Calculated properties

Formula, System, Functional, Remark, Result
amorphous InGaZnO4, "In atom (bonded to 5 O; 2.49 Å from the defect) at an O vacancy holding two H (charge 0; as two H on metals; the missing O was bonded to 1 Ga and 3 Zn; nearest metals Zn at 1.7 Å, Zn at 1.9 Å, Zn at 2.5 Å, Ga at 3.1 Å and In at 3.4 Å)", r²SCAN, "such values missed their lab check, which had only other elements; a learned potential made the glass", C_Q (e²qQ/h) of ¹¹⁵In 246 MHz; quadrupolar asymmetry parameter ηQ 0.52
amorphous In-Ga oxide (In:Ga = 3:1), "In atom (bonded to 5 O at 2.07 to 2.19 Å), defect-free, quenched sample 3", LAK on r2SCAN geometries, "such values missed their lab check, which had only other elements; a learned potential made the glass", C_Q (e²qQ/h) of ¹¹⁵In 252 MHz
amorphous In-Ga-Zn oxide (In:Ga:Zn = 1:2:1), "In atom (bonded to 6 O; 3.85 Å from the defect) at an O vacancy (charge 0; the missing O was bonded to 1 In, 2 Ga and 1 Zn; nearest metals In at 1.4 Å, Ga at 1.8 Å, Zn at 2.5 Å, Ga at 2.5 Å and Ga at 3.5 Å)", LAK on r2SCAN geometries, "such values missed their lab check, which had only other elements; a learned potential made the glass", C_Q (e²qQ/h) of ¹¹⁵In 81 MHz
amorphous InGaZnO_x (In/Ga/Zn molar ratio 1/3/6), "In atom (bonded to 6 O at 2.17 to 2.24 Å), undefected host, quenched structure no. 1", HSE06 on r2SCAN geometries, "such values missed their lab check, which had only other elements; a learned potential made the glass", C_Q (e²qQ/h) of ¹¹⁵In 86 MHz
amorphous InGaZnO_x (In/Ga/Zn molar ratio 1/1/2), "In atom (bonded to 5 O; to 6 O without the defect; 3.95 Å from the defect) at an O vacancy (charge +2; the missing O was bonded to 1 In, 1 Ga and 2 Zn; nearest metals Zn at 2.4 Å, In at 2.4 Å, Zn at 2.6 Å, Ga at 2.8 Å and Ga at 3.6 Å)", HSE06 on r2SCAN geometries, "such values missed their lab check, which had only other elements; a learned potential made the glass; includes a lasting rearrangement of the glass", C_Q (e²qQ/h) of ¹¹⁵In -204 MHz
amorphous oxide of In and Ga in the atomic ratio 1:2, "In atom (bonded to 5 O; 3.56 Å from the defect) at an O vacancy holding two H (charge 0; as two H on metals; the missing O was bonded to 4 Ga; nearest metals Ga at 1.6 Å, Ga at 2.1 Å, Ga at 2.3 Å, Ga at 2.3 Å and Ga at 3.2 Å)", r²SCAN, "such values missed their lab check, which had only other elements; a learned potential made the glass", C_Q (e²qQ/h) of ¹¹⁵In -265 MHz; quadrupolar asymmetry parameter ηQ 0.52
amorphous InGaZnO_x (In/Ga/Zn molar ratio 3/1/2), "In atom (bonded to 6 O; to 7 O without the defect; 2.47 Å from the defect) at an O vacancy holding one H (charge +1; as H on metal; the missing O was bonded to 2 In, 1 Ga and 1 Zn; nearest metals Zn at 2.0 Å, In at 2.1 Å, Ga at 2.3 Å, In at 2.5 Å and Zn at 3.2 Å)", HSE06 on r2SCAN geometries, "such values missed their lab check, which had only other elements; a learned potential made the glass", C_Q (e²qQ/h) of ¹¹⁵In 249 MHz
amorphous In-Zn oxide (In:Zn = 5:1), "In atom (bonded to 5 O and 1 H; to 5 O without the defect; 2.16 Å from the defect) at interstitial H (charge -1; as H on metal; nearest metals In at 1.9 Å, In at 2.0 Å, In at 2.2 Å, In at 3.2 Å and Zn at 3.3 Å)", LAK on r2SCAN geometries, "such values missed their lab check, which had only other elements; a learned potential made the glass; usually not the lowest form at this charge", C_Q (e²qQ/h) of ¹¹⁵In 241 MHz